DFT results

WO3 (space group Pm-3m), neutral O vacancy, 32-atom cell, O-rich by GGA-PBE (remark: doubtful: it includes the strain energy of another functional's geometry) → energy of formation 3.44 eV
SiGe3 (space group Cm) by MACE-MPA-0 (machine-learned potential) → enthalpy of mixing ΔH_mix with respect to pure C2/m silicon and C2/m germanium 2.424 meV/atom
willemite-II trisilicon tetranitride, neutral Si vacancy, simulation box of 28 atoms by TPSS → total magnetization of the cell 4 Bohr magnetons, maximum local spin moment 0.463 Bohr magnetons
FeSi-type RuGe, (001) surface, 12.2 Å slab by TPSS (remark: doubtful: it includes the strain energy of another functional's geometry) → E_surf 1.85 J/m^2
Al2B2N2AsP (space group Pmm2) by MACE-MPA-0+D3(BJ) (machine-learned potential) (remark: doubtful: it relaxed to a cell whose proportions differ from the given one's by over 8%) → volume 13.2 Å³ per atom
Al6MoTi (space group C2/m) by r²SCAN → electronic density of states near the Fermi level (within about 0.4 eV) 0.250 states/eV per atom
MoTaSe2Te2 (space group P-6m2) by rev-vdW-DF2 → lattice constant a 3.462 Å, lattice constant c 13.57 Å
CdGePAs (space group R3m) by MACE-MPA-0 (machine-learned potential) → elastic stiffness constant C44 12.77 GPa
Ta2O5 (tantalum(V) oxide) (space group Pmmn), N atom occupying an O lattice site (site 3 of 3), 5% N doping by GGA-PBEsol → lattice constant a 3.839 Å, b lattice parameter 13.09 Å, lattice constant c 3.872 Å, ⟨d⟩ from the doped site to its 2 NNs 1.937 Å, volume change per atom 0.544 %
rutile-type iridium dioxide, (100) surface, 9.0 Å slab by MACE-MPA-0 (machine-learned potential) → E_surf 1.73 J/m^2
W2ReO9 (space group P-3m1), Ta substituting for W, 16.7% Ta by GGA-PBEsol → lattice constant a 5.381 Å, lattice constant c 6.592 Å, ⟨d⟩ from the doped site to its 6 NNs 1.958 Å, volume change per atom 0.867 %
rutile titania (space group P42/mnm), (110) surface, 6.4 Å slab by GGA-PBE (remark: doubtful: it includes the strain energy of another functional's geometry) → E_surf 0.22 J/m^2 [experimental value: TiO2 (rutile, P42/mnm): mean surface energy 2.2 J/m² (anhydrous surface)]